Formula	System	Theory	Remark	Anharmonic vibrational frequency in the Morse approximation [cm⁻¹]
(101) surface of α-cristobalite SiO₂ with 4.9 Q³ silanols/nm²	band of the O-H stretch of weakly hydrogen-bonded OH bonded to Si (one mode per cell) at the reacting site after the step O-H* + SiMe2(NMe2)2 → O-SiMe2(NMe2)* + HNMe2, 1.6 nm² cell	r2SCAN+rVV10	such values missed their lab check in r2SCAN+rVV10; the product may have lower forms; rough for a hydrogen-bonded group	3505